First-principles data

A C atom (in C3H6O; bonded to O and 2 C, and to C of the surface) of reacted acetone (turned into C4H9O (with CH3 from the slab, on Si)) on α-cristobalite SiO2(101) with OSiMe3 and OH coverages of 2.4 and 2.4 nm⁻² (at a coverage of 0.61/nm²) was studied in r2SCAN on r2SCAN+rVV10 geometries (remark: one of several forms of this termination; other products may be lower), where its initial-state Bader charge of C (no core hole) equals 0.54 e, its C Bader charge (core-hole state, incl. hole charge) equals -0.54 e and its increase in the adsorbate's Bader electron population with the core hole (an overestimate of the charge transfer) equals 0.64.
A C atom (in CHO2; bonded to H and 2 O) of reacted HCOOH (split into CHO2 (on Si) and H (on Si)) on bare Si(100) in the p(2×2) buckled-dimer reconstruction (at a coverage of 0.85/nm²) was studied in r2SCAN on r2SCAN+rVV10 geometries (remark: other products may be lower; less sure, as electrons probably drifted into a level that the hole pulls down), where its C Bader charge (core-hole state, incl. hole charge) equals 0.47 e and its increase in the adsorbate's Bader electron population with the core hole (an overestimate of the charge transfer) equals 0.52.
A C atom (in C4H10Al; bonded to 2 H, C and Al) of reacted AlEt3 (split into C4H10Al (on Mo) and C2H5 (on Mo)) on clean Mo(110) surface (at a coverage of 0.89/nm²) was studied in r2SCAN on r2SCAN+rVV10 geometries (remark: other products may be lower), where its initial-state Bader charge of C (no core hole) equals -0.61 e, its C Bader charge (core-hole state, incl. hole charge) equals -1.28 e and its increase in the adsorbate's Bader electron population with the core hole (an overestimate of the charge transfer) equals 0.78.
Within r2SCAN on r2SCAN+rVV10 geometries, a C atom (bonded to H and 2 C, and to 2 Ru of the surface; one of 2 alike) of intact adsorbed Pt(MeCp)Me3 on clean Ru(0001) surface (at a coverage of 0.99/nm²) (remark: partly dissociated, with a bond stretched by over 18%; at best metastable, as a reacted form is lower) is found to have an initial-state Bader charge of C (no core hole) of -0.26 e, a C Bader charge (core-hole state, incl. hole charge) of -1.12 e, an increase in the adsorbate's Bader electron population with the core hole (an overestimate of the charge transfer) of 0.90 and a range of initial-state C 1s core-level shifts among like atoms (max − min) of 0.07 eV.
A C atom (in C2H3O2; bonded to 2 O and C) of reacted acetic acid (split into C2H3O2 (on In and Zn) and H (on O)) on bare a-InGaZnO4 surface (at a coverage of 0.86/nm²) was studied in r2SCAN on r2SCAN+rVV10 geometries (remark: one small patch, and a learned potential made the glass; other products may be lower; less sure, as electrons probably drifted into a level that the hole pulls down), where its C Bader charge (core-hole state, incl. hole charge) equals 0.46 e and its increase in the adsorbate's Bader electron population with the core hole (an overestimate of the charge transfer) equals 0.31.
Within r2SCAN on r2SCAN+rVV10 geometries, a C atom (in C4F5; bonded to 2 C and F) of reacted hexafluorobutadiene (split into C4F5 (on Hf and O) and F (on Hf)) on clean (-111) face of HfO2 in the monoclinic phase (at a coverage of 0.76/nm²) (remark: other products may be lower) is found to have an initial-state Bader charge of C (no core hole) of 0.42 e.
A C atom (in CH3; bonded to 3 H, and to Al of the surface) of reacted AlMe2(OiPr) (split into C4H10AlO (on Al and O) and CH3 (on Al)) on clean (0001)-oriented α-Al2O3 surface (at a coverage of 0.73/nm²) was studied in r2SCAN on r2SCAN+rVV10 geometries (remark: other products may be lower), where its initial-state Bader charge of C (no core hole) equals -0.73 e, its C Bader charge (core-hole state, incl. hole charge) equals -1.33 e and its increase in the adsorbate's Bader electron population with the core hole (an overestimate of the charge transfer) equals 0.17.